crystal	symmetry	theory	remark	ω_max(Γ) [cm⁻¹]
La3NTeSe	#11	PBEsol	without LO-TO splitting	514